Calculated properties

crystal & space group & system & functional & result \\
\hline
monoclinic Hg2Ge2PAs3 & C2, no. 5 & +1% biaxial strain in the (001) plane & SG4 & energy relative to the unstrained structure 1.713 meV/atom; mean in-plane stress (negative in compression) 1.194 GPa \\
Si & Ia-3 & +1.2% uniaxial strain along [001] & WC & energy relative to the unstrained structure 1.337 meV/atom; stress along the uniaxial loading direction (positive for tension) 1.965 GPa \\
monoclinic Ti4Co2AgIn4 & P2/m, no. 10 & -2.4% biaxial strain in the (001) plane & SevenNet-l3i5 (machine-learned potential) & energy relative to the unstrained structure 8.865 meV/atom; mean in-plane stress (negative in compression) -3.376 GPa \\
rhombohedral LaSn2BiO6 & R-3, no. 148 & +1% uniaxial strain along [11-20] & DFT (PBEsol) & energy relative to the unstrained structure 0.237 meV/atom; stress along the uniaxial loading direction (positive for tension) 0.577 GPa \\
rhombohedral Y2Zr2Rh3 & R-3m, no. 166 & +1% biaxial strain in the (0001) plane & PET-OMat-S (machine-learned potential) & energy relative to the unstrained structure 1.920 meV/atom; mean in-plane stress (negative in compression) 1.442 GPa \\
Cu2InGa4 & C2/m & -3% biaxial strain in the (100) plane & PET-OMAD-S (machine-learned potential) & energy relative to the unstrained structure 7.602 meV/atom; mean in-plane stress (negative in compression) -2.356 GPa \\
trigonal Cd2Hg2STe3 & P3m1, no. 156 & -0.5% biaxial strain in the (0001) plane & DFT (r2SCAN) & energy relative to the unstrained structure 0.377 meV/atom; mean in-plane stress (negative in compression) -0.369 GPa \\
B1 CdO & - & -3% uniaxial strain along [001] & MACE-MPA-0 (machine-learned potential) & energy relative to the unstrained structure 4.931 meV/atom; stress along the uniaxial loading direction (positive for tension) -4.022 GPa \\
A15 Ti3Ir & - & +0.75% uniaxial strain along [110] & hybrid DFT (HSE06) & energy relative to the unstrained structure -6.138 meV/atom; stress along the uniaxial loading direction (positive for tension) -1.142 GPa \\
Fe2Pd3Ni3 & Pmmm & -3% biaxial strain in the (001) plane & EAM (force field) & energy relative to the unstrained structure 11.26 meV/atom; mean in-plane stress (negative in compression) -5.162 GPa \\
L12 Pt3Ga & Pm-3m, no. 221 & +2.25% shear strain between [110] and [001] & PET-OMat-S (machine-learned potential) & energy relative to the unstrained structure 2.114 meV/atom; shearing stress 1.965 GPa \\
orthorhombic MgZnGa2Al2O8 & Imm2, no. 44 & -0.5% biaxial strain in the (001) plane & SevenNet-l3i5 (machine-learned potential) & energy relative to the unstrained structure 0.352 meV/atom; mean in-plane stress (negative in compression) -1.106 GPa \\